Simulation summary

crystal  case  theory  remark  result
one gallium atom on an unsupported GaS monolayer with one sulfur vacancy on the upper side  -  rev-vdW-DF2 on r2SCAN+rVV10 geometries  not checked against measurements  top-to-bottom penetration barrier (Eb) from the as-landed adsorbed state 2.40 eV; energy barrier for penetration through the sheet from below, measured from the landing site 2.29 eV; energy barrier for passing through the monolayer from its lowest-energy site 2.09 eV
substitutional Cl at the S site in a freestanding 2H-MoS2 monolayer under a tensile biaxial strain of 2%  -  r2SCAN+rVV10  -  favoured charge state q for EF in the middle of the gap 1 e
breaking of the Si-O bond in a cluster model of SiO2, Si(OSiH3)2(OH)-OSiH3, by HF with H3O⁺ participation in the aqueous phase  3 further explicit waters, etchant at 1 mol/L, its parts already together, associative path  ωB97M-V/SMD//B3LYP-D4  this method missed its lab check  electronic energy of the pre-reaction complex with respect to the separated reactants -42.2 kJ mol⁻¹; E_elec rel. to isolated reactants (TS1, Si-F formation/H transfer) -15.1 kJ mol⁻¹; ΔE_elec of the first intermediate (adduct) vs. separated reactants -28.7 kJ mol⁻¹; electronic energy of TS2 (H transfer) relative to the separated reactants -21.0 kJ mol⁻¹; relative electronic energy of the second intermediate (adduct, separated reactants set to zero) -41.5 kJ mol⁻¹; TS3 electronic energy (Si-O bond breaks, vs. free reactants) -40.2 kJ mol⁻¹
ZrH3⁻ + H dissociation channel of electron attachment to an isolated ZrH4 molecule  -  r2SCAN-D4//ωB97X-D3(BJ)  not checked against measurements; a ground state's spin is unsure  thermodynamic threshold (T = 0 K) 2.16 eV
a-Al2O3 with a surface OH coverage of 7.2 per nm²  reaction Mo(CO)6 → Mo(CO)5* + CO at a full inhibitor layer of ethanol (bound by EtOH + OH* → C2H5O* + H2O; 5.4 per nm²), 1.11 nm² cell, gas at 10 Pa  transition-state theory on r2SCAN+rVV10  not checked against measurements; a higher saddle may lie on the way; a surface atom is drawn up, over an unknown barrier; an unconfirmed saddle; one patch of a glass that a learned potential made; the slab has a lower form; with estimated vibrations  base-10 logarithm of the per-site net rate in s⁻¹ at 150 °C, assuming no competing reactions -29.0; base-10 logarithm of the per-site net rate in s⁻¹ at 250 °C, assuming no competing reactions -23.5; base-10 logarithm of the per-site net rate in s⁻¹ at 350 °C, assuming no competing reactions -19.7
acetic acid adsorbed on Si(100)-(2×1), with one Cl on each dimer atom  coverage 0.85 per nm², intact  ωB97M-V//r2SCAN+rVV10  not checked against measurements  adsorption energy (negative if bound) -0.39 eV
hcp Ru (0001) facet carrying one N adatom per cell  101 Å² surface cell  r²SCAN  not checked against measurements  k∥-conserving fraction of electron reflection 0.62; R_inter (fraction of electrons reflected into another band) 0.30
wurtzite AlN alloyed with Sc at 25% of cation sites, where Sc-containing and Sc-free basal cation planes alternate  stress-free, Al36Sc12N48 cell, single domain  PBEsol  -  piezo coefficient d33 13.3 pm/V; piezo coefficient d31 -5.2 pm/V; piezo coefficient d15 -3.5 pm/V; d33,f (clamped film, along c) 8.04 pm/V
Ti(HCl)(NH2)* formation from Ti(NH3)Cl* on N/Ti-terminated TiN(100)  -  rev-vdW-DF2  -  breaking N-H bond distance at the TS 2.49 Å; Cl-H bond length in the transition state (forming bond) 1.32 Å; ν_imag of the transition state (magnitude, slab frozen) 355 1/cm; q_Bader(ads) at the TS 0.31 e; ZPE correction to the forward barrier -0.17 eV
amorphous SiO2 with 4.1 OH per nm²  band of the rock of CH3 bonded to Si (mixed with the antisymmetric Si-C stretch of CH3 bonded to Si; the 3rd highest in wavenumber of 3 such; one mode per cell) at the reacting site before the step O-H* + O-SiMe2(NMe2)* → (O)2SiMe2* + HNMe2 (earlier: SiMe2(NMe2)2 binds at O-H and loses NMe2 as HNMe2), 1.5 nm² cell  rev-vdW-DF2  such values missed their lab check in r2SCAN+rVV10; one small patch, and a learned potential made the glass  harmonic vibrational wavenumber ν̃ 674 1/cm
amorphous 5:1:3 indium-gallium-zinc oxide  O atom (neighbours Zn at 1.89 Å (which has 3 O), In at 2.18 Å (5 O), In at 2.27 Å (5 O), In at 2.27 Å (5 O); 2.61 Å from the defect) at an O vacancy (charge +2; the missing O was bonded to 2 In and 2 Zn; nearest metals Zn at 2.3 Å, In at 2.6 Å, Zn at 2.8 Å, In at 2.8 Å and Ga at 3.1 Å)  LAK with a full core hole on r2SCAN geometries  such values missed their lab check; a learned potential made the glass; includes a lasting rearrangement of the glass  O K-edge absorption onset shift relative to the same atom without the defect 0.00 eV; shift in the center of gravity of the O K-edge absorption relative to the same atom without the defect -0.11 eV
CoCp(CO)2 adsorbed on amorphous Si3N4 with 4.3 NH2 and 4.3 NH per nm²  coverage 0.86 per nm², intact  r2SCAN+rVV10  one small patch, and a learned potential made the glass; the surface is metastable, as it has a lower form  adsorbate net charge from Bader analysis -0.02 e; E_vac(after adsorption) − E_vac(before adsorption) 0.02 eV